Y7Ge6Se20(001) surface [P2/m, No. 10]
functional: r²SCAN+rVV10
electron work function: 6.47 eV

YTiNb2S6 [P6322], (0001) surface
functional: r2SCAN
electron work function: 2.28 eV

Al2Ir2Ca(100) surface [I4/mmm, No. 139]
functional: r2SCAN
electron work function: 4.09 eV

Tl3Pd5(110) surface [Pbcm, No. 57]
functional: r2SCAN
electron work function: 4.40 eV